{"formula": "reduced-density amorphous InGaZnO4 (ρ = 5.53 g cm⁻³)", "case": "O atom (bonded to 2 In, 1 Ga and 1 Zn; 2.84 Å from the defect) at an O vacancy (charge 0; the missing O was bonded to 2 In and 1 Ga; nearest metals Ga at 1.2 Å, In at 1.8 Å, In at 2.6 Å, Ga at 3.3 Å and Zn at 3.6 Å)", "xc": "DFT-r2SCAN", "remark": "such values missed their lab check; a learned potential made the glass", "NQCC C_Q for ¹⁷O [MHz]": 3.54, "electric field gradient asymmetry parameter": 0.26}